Computed values

Within TM, a (0 1 0)-oriented surface of Al1 Ba1 Cu2 [Pmmn, no. 59] (13.9-Å-thick slab) is found to have a workfunction of 3.42 eV. A (0 1 0)-oriented surface of Al1 La1 Zn1 [Pnma, no. 62] (9.3-Å-thick slab) was studied in r²SCAN+SOC (remark: doubtful: it includes the strain energy of another functional's geometry), where its surface formation energy equals 1.16 J/m². Within optB88-vdW, a Bi substitutional on Ta (Bi_Ta) in N4 Ta1 Ti2 Zr1 [P2/m, no. 10] (substitution level 1/4) (remark: doubtful: it includes the strain energy of another functional's geometry) is found to have an energy of substitution of 7.04 eV. Within DFT-LDA, a neutral F vacancy (V_F) in F1 H2 K2 Rb1 [I4/mmm, no. 139] (30-atom supercell, referenced to the pure elements) (remark: doubtful: it includes the strain energy of another functional's geometry) is found to have a formation energy E_f of 6.80 eV. Within r²SCAN+D3(BJ)-ATM+SOC, a (11-20)-oriented surface of Bi1 Te1 Y2 [R-3m, no. 166] (8.7-Å-thick slab) is found to have a D(E) averaged from about 0.2 eV below to about 0.2 eV above E_F of 0.612 states/eV per atom. Within SOGGA, Bi1 In1 Sn1 [I4mm, no. 107] is found to have a D(E) averaged from about 0.2 eV below to about 0.2 eV above E_F of 0.529 states/eV per atom and a mean carrier speed at the Fermi energy of 10.34 10⁵ m/s. A W substitutional on Ag (W_Ag) in 3R-silver indium oxide (substitution level 1/7) was studied in mBEEF (remark: doubtful: the moment doesn't fit the electron count, so bands are partly filled on this k-mesh), where its computed gap between the highest occupied and lowest unoccupied levels equals 0.000 eV. A neutral Sn vacancy (V_Sn) (site 1 of 5) in La3 Sc1 Sn12 [P4/mmm, no. 123] (32-atom host supercell) was studied in DFT (PBEsol), where its D(E) averaged from about 0.4 eV below to about 0.4 eV above E_F equals 0.563 states/eV per atom. Within HISS+SOC, a (1 0 0)-oriented surface of Ge1 Ir2 La1 P1 [P4/nmm, no. 129] (6.2-Å-thick slab) is found to have a D(E) averaged from about 0.2 eV below to about 0.2 eV above E_F of 0.445 states/eV per atom. Within DFT (PBEsol), a (11-20)-oriented surface of Ba1 Be1 H1 P1 [P3m1, no. 156] (9.9-Å-thick slab) is found to have a VBM depth below vacuum of 3.71 eV. Within AM05+U, nickel aluminate [I4_1/amd, no. 141] (remark: doubtful: the cells may be in different spin or electronic states, so their differences needn't come from the stated change) is found to have a D(E) averaged from about 0.4 eV below to about 0.4 eV above E_F of 0.431 states/eV per atom. Within r2SCAN meta-GGA, Ga2 V3 [P4/mbm, no. 127] is found to have a mean atomic volume of 14.0 A^3/atom. Au1 In2 Ti1 [P4/mmm, no. 123] was studied in vdW-DF2, where its D(E) averaged from about 0.4 eV below to about 0.4 eV above E_F equals 0.581 states/eV per atom. A neutral Sn-on-Pb antisite defect (Sn_Pb) (site 1 of 2) in Pb3 S4 Sn1 [R-3m, no. 166] (32-atom host supercell) was studied in r2SCAN meta-GGA, where its average displacement of first-nearest-neighbor atoms away from the defect site equals -0.052 Å and its maximum host-atom displacement Δr_max equals 0.198 Å. A (1 0 0)-oriented surface of Ca1 Ge4 In2 Ir4 [I-42m, no. 121] (10.3-Å-thick slab) was studied in r²SCAN+D3(BJ), where its surface formation energy equals 2.25 J/m². Within PBEsol+DMFT, a Ru substitutional on Mn (Ru_Mn) in manganese distannide [I4/mcm, no. 140] (x_Ru = 25%) is found to have a long-time d-shell moment in the paramagnet (maximum over sites) of 3.055 Bohr magnetons and a largest instantaneous d-shell magnetic moment of 3.296 Bohr magnetons. Ca1 Co2 P1 Si1 [I4mm, no. 107] was studied in HSE06 hybrid DFT (remark: doubtful: it includes the strain energy of another functional's geometry), where its formation energy from the elements equals -0.58 eV/atom. Cd4Sn3GeAs8 [C2] was studied in DFT (PBEsol), where its formation energy from the elements equals -0.08 eV/atom. A neutral Co-on-Au antisite (next to 7 Al) in CoAu3Al6 [P3m1] (40-atom cell, from the pure elements) was studied in MACE-MPA-0 (machine-learned potential), where its formation energy E_f equals -0.25 eV. Within HSE06 hybrid DFT, a (1 0 0)-oriented surface of disodium cyanamide [C2/m, no. 12] (7.1-Å-thick slab) is found to have an EA of 1.45 eV. A Sr substitutional on Na (Sr_Na) in Cr1 F6 Na1 [Fm-3m, no. 225] (substitution level 1/4) was studied in r2SCAN meta-GGA, where its unit-cell parameter a equals 8.270 Å, its ⟨d_NN⟩ (dopant site, 6-fold coordination) equals 2.334 Å and its relative variation of the volume per atom equals 7.885 %. A C substitutional on Si (C_Si) in B20 nickel monosilicide [P2_13, no. 198] (substitution level 1/16) was studied in r²SCAN+SOC, where its energy of substitution equals 3.61 eV. Within HISS, Ag4CuAl3 [P2/m] is found to have a D(E) averaged from about 0.4 eV below to about 0.4 eV above E_F of 0.210 states/eV per atom. Within r²SCAN+SOC, a (0 0 1)-oriented surface of Zn3 Zr2 [Cmcm, no. 63] (8.4-Å-thick slab) (remark: doubtful: it includes the strain energy of another functional's geometry) is found to have a surface formation energy of 1.76 J/m².